Calculated properties

crystal  space group  system  functional  remark  isotropic HFCC of ²⁹Si [MHz]  ²⁹Si anisotropic HFCC A_aniso (A∥ = A_iso + 2A_aniso) [MHz]
4H-silicon carbide  P63mc, no. 186  silicon-site mercury (Hg_Si), 4H polytype, charge -1, spin 1/2, on the hexagonal site of Si, about C1 symmetry, nucleus: Si with 4 C at 1.85 to 1.90 Å, 5.01 Å from the atom with the most spin  DD-PBE0 on HSE06 geometries  rough, as it's sensitive to the k-mesh; the isotropic part lacks core polarization  14.2  -1.47